Simulation summary

Compound & Symmetry & Theory & Result \\
\hline
Ca$_{2}$LaAg$_{3}$ & P4/mmm & DFT (r2SCAN) & states at the Fermi level per eV per atom of its element (Ca 3d) 0.72; states at the Fermi level per eV per atom of its element (La 5d) 1.42; states at the Fermi level per eV per atom of its element (La 4f) 0.17; states at the Fermi level per eV per atom of its element (Ag 4d) 0.052 \\
lanthanum magnesium titanate & C2/m & DFT (r2SCAN) & elastic constant (C46) -11.1 GPa \\
SrNi$_{12}$B$_{6}$ & R-3m & DFT (r2SCAN) & field gradient Vzz (Sr) 0.01 ×10²¹ V/m²; field gradient Vzz (B) 0.62 ×10²¹ V/m²; field gradient's asymmetry (B) 0.24; quadrupole coupling size (B) 0.608 MHz; highest NQR line (B) 0.307 MHz \\
CsNaPuF$_{6}$ & P-31c & r2SCAN+U & nearest neighbours (Pu–F) 2.16 Å; nearest neighbours (Na–F) 2.31 Å; nearest neighbours (Cs–F) 3.02 Å \\
Sn$_{3}$Bi$_{2}$ & Immm & r2SCAN+rVV10 & permittivity at 633 nm (ε1) -31; permittivity at 633 nm (ε2) 33 \\
TaCo$_{4}$Ir & F-43m & DFT (r2SCAN) & net magnetic moment 1.25 μB per atom \\
Na2CuInF7 & Pnma & DFT (r2SCAN) & volume 12.9 Å³ per atom \\
Li$_{2}$Pt$_{3}$B & P4$_{3}$32 & DFT (r2SCAN) & mean Bader charge (Li) 0.87 e; mean Bader charge (Pt) -0.66 e; mean Bader charge (B) 0.25 e \\
Ti$_{4}$FeRh$_{5}$ & P4/mmm & DFT (r2SCAN) & permittivity at 633 nm (ε1) 7.6; permittivity at 633 nm (ε2) 19 \\
SrMoO$_{3}$(SeO$_{3}$) & P-1 & r2SCAN shifted to the HSE06 gap & refractive index at 589 nm (at 34° from c) 2.02; refractive index at 589 nm (at 48° from a) 2.06; refractive index at 589 nm (at 17° from b) 2.18 \\
Hf$_{8}$Pd$_{3}$Ag & P4/mmm & DFT (r2SCAN) & permittivity at 633 nm (ε1) 0.62; permittivity at 633 nm (ε2) 26 \\
CaMnO(AsO$_{4}$) & P2$_{1}$2$_{1}$2$_{1}$ & hybrid DFT (HSE06) & calculated least direct gap 3.12 eV \\